First-principles data

Task: estimate the r2SCAN result for baddeleyite-type (P21/c) Hf$_{0.5}$Zr$_{0.5}$O$_{2}$ with 3.12% of O sites left empty and no charge compensation of the vacancies (polar-phase (111) in-plane lattice, ε$_{∥}$ = 0%, this phase in its lowest-energy epitaxial orientation, single quasirandom Hf$_{16}$Zr$_{16}$O$_{62}$ supercell) (remark: not checked against measurements; the monoclinic phase is strongly distorted).
Answer: shortest edge of the pseudocubic cell 5.087 Å, middle edge of the pseudocubic cell 5.190 Å and longest edge of the pseudocubic cell 5.398 Å

Task: estimate the a collision-limit estimate on PBE0-D3(BJ) result for the gas-phase reaction Ni(Me-amd)2 → Ni(Me-amd) + Me-amd (Me-amd: N,N'-dimethylacetamidinato) (remark: not checked against measurements).
Answer: log10 of an upper bound on the high-pressure rate constant in s⁻¹ (200 °C) -17.0, log10 of an upper bound on the high-pressure rate constant in s⁻¹ (300 °C) -10.3 and log10 of an upper bound on the high-pressure rate constant in s⁻¹ (400 °C) -5.6

Task: estimate the PBEsol on HSE06 geometries result for a complex of substitutional C and a Cr interstitial ($\mathrm{C_{Si}}$–$\mathrm{Cr_{i}}$) in Si-I (charge 0, spin 2, about Cs symmetry, nucleus: Si with 4 Si at 2.35 to 2.38 Å, 5.02 Å from the atom with the most spin, mean of 2 alike) (remark: the isotropic part lacks core polarization).
Answer: isotropic ²⁹Si hyperfine coupling a -6.24 MHz and axial ²⁹Si hyperfine coupling b (A∥ = a + 2b) -0.49 MHz

Q: What does r2SCAN+rVV10 give for a free-standing (11-20) film of 5 cation layers cut from α (corundum, R-3c) Ga2O3 (indexed on a 5.0 × 5.0 × 13.4 Å cell, bare) (remark: not checked against measurements)?
A: The mean bond length in cation layer 1 (counted from the surface, mean of both faces) is 1.930 Å, the mean bond length in cation layer 2 (counted from the surface, mean of both faces) is 1.966 Å and the mean bond length in cation layer 3 (counted from the surface, mean of both faces) is 1.987 Å.

Task: estimate the r2SCAN result for a N dopant on an O site ($\mathrm{N_{O}}$) in c-In$_{2}$O$_{3}$ (remark: this charge state isn't settled).
Answer: distance from the N atom to its nearest neighbour, In (charge -1) 2.09 Å and displacement of the N atom from the lattice site (charge -1) 0.02 Å

Q: What does PBEsol give for P solute substituting for W at the screw dislocation with Burgers vector 1/2⟨111⟩ in cubic W in Im$\bar{3}$m, #229 (dislocation with b = 1/2⟨111⟩ lying along ⟨111⟩, defect–image distance 8.2 Å along the line) (remark: the same calculation in r2SCAN missed its lab check)?
A: The binding energy to the dislocation (positive if they attract) is 1.15 eV.

Task: estimate the r2SCAN result for vacancy-mediated Co diffusion in hexagonal Ru in P6$_{3}$/mmc, #194 (replacing ruthenium, with a ruthenium-site vacancy as its partner).
Answer: Bader charge of Co (in the lowest state) 0.22 e, magnetic moment of Co (in the lowest state) 1.74 μB, relaxation volume (in the lowest state) -6.1 Å³ and shortest Co-Ru distance (in the lowest state) 2.60 Å

Task: estimate the HSE06 result for a complex of a N dopant on an O site and an O monovacancy ($\mathrm{N_{O}}$–$\mathrm{V_{O}}$) in monoclinic InGaZnO$_{4}$ (indium gallium zinc oxide) in P2/m, #10 (Ga and Zn ordered in rows, charge 0, spin 1/2, on the O site with 2 Ga and 2 Zn at a mean 1.99 Å and the O site with 2 Ga and 2 Zn at a mean 2.03 Å, about C1 symmetry, nucleus: O with 2 Ga at 1.88 to 2.07 Å and 2 Zn at 2.02 to 2.04 Å, 2.07 Å from the atom with the most spin) (remark: this charge is never the stable one).
Answer: net p spin on the atom (in its PAW sphere) 0.044 electrons

Q: What does LAK on r2SCAN geometries give for a Zn atom (bonded to 4 O; 3.13 Å from the defect) at interstitial H (charge +1; as a hydroxyl; nearest metals Zn at 2.3 Å, Ga at 2.4 Å, Ga at 2.8 Å, Zn at 3.0 Å and Zn at 3.1 Å) in a-GaZnO (Ga:Zn = 1:2) (remark: such values missed their lab check; a learned potential made the glass; includes a lasting rearrangement of the glass)?
A: The quadrupole coupling C_Q of ⁶⁷Zn is -23.1 MHz.

Task: estimate the transition-state theory on r2SCAN+rVV10 result for tetrakis(dimethylamido)hafnium adsorbed on a full inhibitor layer of butylphosphonic acid (bound by BuPO3H2 → PC4H10O3* + H*; 3.8 per nm²), less one molecule per cell, on bare C54-TiSi2(001) (1.57 nm² cell, gas at 10 Pa) (remark: not checked against measurements; the slab has a lower form; with estimated vibrations).
Answer: log10 of the equilibrium fractional coverage by the intact molecule, ignoring reactions (250 °C) -8.4

Q: What does r2SCAN on HSE06 geometries give for a Ga-on-As antisite ($\mathrm{Ga_{As}}$) in ZB GaAs (charge -1, spin 1/2, about C3v symmetry, nucleus: As with 4 Ga at 2.45 Å, 7.96 Å from the atom with the most spin, mean of 3 alike) (remark: the isotropic part lacks core polarization; in a test radical the isotropic part was over 25% off the all-electron value)?
A: The isotropic ⁷⁵As hyperfine coupling a is 6.99 MHz and the axial ⁷⁵As hyperfine coupling b (A∥ = a + 2b) is 3.50 MHz.

Q: What does rev-vdW-DF2//r2SCAN+rVV10 give for the reaction O-[C4H12NSi]* + Ru(EtCp)2 → O-Ru(EtCp)* + [C4H12NSi]EtCp (Ru(EtCp)2 = bis(ethylcyclopentadienyl)ruthenium) at a full inhibitor layer of bis(dimethylamino)dimethylsilane (bound by SiMe2(NMe2)2 + H* → SiC4H12N* + C2H7N; 1.8 per nm²), less one molecule per cell, on amorphous Al2O3 with 7.2 OH per nm² (1.11 nm² cell) (remark: not checked against measurements; a higher saddle may lie on the way; from a constrained structure, not a true saddle; one patch of a glass that a learned potential made; the slab has a lower form)?
A: The transition-state energy (relative to the separated reactants) is 3.09 eV and the activation barrier (from the adsorbed state) is 4.15 eV.

Task: estimate the rev-vdW-DF2//r2SCAN+rVV10 result for the reaction Zr* + Hacnac(g) → Zr(acnac)* + H* (on O) (acnac = 4-iminopent-2-en-2-olate) at a top Zr atom (originally bonded to 6 O) on bare ($\bar{1}$11) surface of monoclinic ZrO$_{2}$ (1.33 nm² surface cell) (remark: not checked against measurements).
Answer: reaction energy of the ligand's uptake -1.97 eV

Q: What does r2SCAN+rVV10 give for HfCl4 adsorbed on a full inhibitor layer of (dimethylamino)trimethylsilane (bound by SiMe3(NMe2) → SiC5H14N* + ½ H2; 2.0 per nm²) on bare Cu(100) (1.01 nm² cell) (remark: it binds more strongly between the inhibitors)?
A: The shortest distance from the molecule's Cl to the surface's Cu is 2.38 Å, the shortest distance from the molecule's Hf to an inhibitor's C is 2.24 Å, the height of the precursor's Hf above the undisturbed layer's top heavy atom is -0.3 Å and the net Bader charge of the adsorbed molecule is -0.22 e.

Task: estimate the r2SCAN-D4//ωB97X-D3(BJ) result for PF$_{3}$⁻ formation from Ir(PF$_{3}$)$_{4}$ by gas-phase DEA with loss of neutral Ir(PF$_{3}$)$_{3}$ (remark: not checked against measurements).
Answer: thermochemical threshold energy at 0 K 2.07 eV

Task: estimate the HSE06 on r2SCAN+rVV10 geometries result for Pca2₁ HfO$_{2}$ with In on 12.5% and Nb on 12.5% of the cation sites (σ = 0, Hf$_{24}$In$_{4}$Nb$_{4}$O$_{64}$ SQS (one configuration), homogeneous P reversal through P4_2/nmc) (remark: not checked against measurements; the tetragonal structure is no minimum here, so the path may pass by others).
Answer: switching barrier 57.9 meV per formula unit

Q: What does r2SCAN+rVV10 give for the reaction O-H* + HfCp2Me2 → O-Hf(C5H5)2Me* + CH4 (HfCp2Me2 = bis(cyclopentadienyl)dimethylhafnium) on amorphous SiO2 with 4.1 OH per nm² (1.45 nm² cell) (remark: this method missed its lab check on barriers; a lower path may exist; one patch of a glass that a learned potential made; the slab has a lower form)?
A: The activation barrier (from the adsorbed state) is 0.46 eV and the transition-state energy (relative to the separated reactants) is -0.74 eV.

Task: estimate the PBE0-D3(BJ) result for the gas-phase reaction B(vinyl)3 → BH(vinyl)2 + C2H2 (remark: not checked against measurements).
Answer: activation enthalpy at 298 K (one step) 223.8 kJ/mol and activation entropy at 298 K and 1 bar (one step) 17 J/(mol K)

Task: estimate the rev-vdW-DF2//r2SCAN+rVV10 result for H2O adsorbed on a full inhibitor layer of acetic acid (bound by AcOH → C2H3O2* + ½ H2; 5.6 per nm²) on bare TiN(100) (1.78 nm² cell) (remark: r2SCAN+rVV10 missed its lab check on layers' densities and losses).
Answer: molecular adsorption energy (negative if bound) -0.64 eV

Task: estimate the r2SCAN result for an O atom (bonded to 2 Ga and 1 Zn; 2.72 Å from the defect) at an O vacancy holding one H (charge +1; as H on metal; the missing O was bonded to 2 In and 2 Zn; nearest metals Zn at 1.8 Å, Zn at 2.0 Å, In at 2.3 Å, In at 2.6 Å and Ga at 3.4 Å) in amorphous In-Ga-Zn oxide (In:Ga:Zn = 2:1:1) (remark: such values missed their lab check; a learned potential made the glass).
Answer: quadrupole coupling C_Q of ¹⁷O 4.28 MHz and field-gradient asymmetry η 0.76

Q: What does PBEsol ΔSCF on r2SCAN geometries give for a Ti atom (bonded to 1 O at 1.89 Å and 6 N at 2.05 to 2.34 Å; bonded to the added O; 2.1 Å into the electrode from the electrode's outer plane against the amorphous HfO2) at interstitial O (3.2 Å into the electrode from the electrode's outer plane against the amorphous HfO2) in a stack of amorphous HfO2 and amorphous SiO2 between TiN(001) electrodes with 1.7 more O per nm² (remark: atoms' shifts narrowly missed their lab check; one small model of the interface)?
A: The core-level Ti 2p binding-energy shift (relative to the same atom without the defect) is 0.28 eV, the initial-state part of the Ti 2p shift (relative to the same atom without the defect) is 0.23 eV and the final-state (screening) part of the Ti 2p shift (relative to the same atom without the defect) is 0.05 eV.

Task: estimate the LAK on r2SCAN geometries result for an O atom (neighbours Zn at 2.04 Å (which has 5 O), In at 2.10 Å (5 O), In at 2.15 Å (6 O); 3.18 Å from the defect) at an O vacancy (charge +1; the missing O was bonded to 2 In and 1 Zn; nearest metals Zn at 1.7 Å, In at 2.1 Å, In at 2.1 Å, Zn at 2.9 Å and Zn at 3.2 Å) in amorphous In-Zn oxide (In:Zn = 1:2) (remark: not checked against measurements; a learned potential made the glass; this form is never the stable one in HSE06).
Answer: isotropic ¹⁷O hyperfine coupling -30.8 MHz, principal ¹⁷O hyperfine value (smallest in size) -18.2 MHz, principal ¹⁷O hyperfine value (middle in size) -18.6 MHz and principal ¹⁷O hyperfine value (largest in size) -55.7 MHz

Q: What does rev-vdW-DF2 give for a cluster of 2 Ta atoms on a single layer of 1T-HfS$_{2}$ (minimum-energy configuration found, non-reacted with the surface) (remark: the same calculation in r2SCAN+rVV10 missed its lab check; rests on an intact structure that is metastable against reacting with the surface)?
A: The binding energy per atom against isolated adatoms (positive if bound) is -0.42 eV, the energy to detach one atom as an isolated adatom is -0.84 eV, the energy per atom relative to the bulk metal is 3.20 eV and the binding energy per atom against free atoms (positive if bound) is 5.05 eV.

Task: estimate the HSE06 on r2SCAN geometries result for a Zn atom (neighbours O at 1.92, 1.94 and 2.21 Å; H at 1.65 Å; nearest metal Zn at 2.93 Å; 1.65 Å from the defect) at an O vacancy holding one H (charge 0; as H on metal; the missing O was bonded to 1 In, 1 Ga and 1 Zn; nearest metals Zn at 1.9 Å, In at 2.2 Å, Ga at 2.9 Å, Zn at 3.3 Å and Zn at 3.7 Å) in amorphous In-Ga-Zn oxide (In:Ga:Zn = 1:3:2) (remark: not checked against measurements; a learned potential made the glass; the isotropic part lacks core polarization; this form is never the stable one in HSE06).
Answer: isotropic ⁶⁷Zn hyperfine coupling 63.3 MHz, principal ⁶⁷Zn hyperfine value (smallest in size) 60.0 MHz, principal ⁶⁷Zn hyperfine value (middle in size) 61.0 MHz and principal ⁶⁷Zn hyperfine value (largest in size) 68.8 MHz